Computed values

- orthorhombic Lu2ScFe2Si3 (Cmcm, #63): r2SCAN max. atomic moment 2.04 Bohr magnetons, volume magnetization μ0M 0.00 T, abs((N_↑ − N_↓)/(N_↑ + N_↓)) at EF 0.00 %, energetic preference for ferromagnetism over the lowest-lying alternative ordering -98 meV per magnetic atom
- RbAgFeF6 (Pnma): r2SCAN+U max. atomic moment 3.99 Bohr magnetons, volume magnetization μ0M 0.00 T, energetic preference for ferromagnetism over the lowest-lying alternative ordering -118 meV per magnetic atom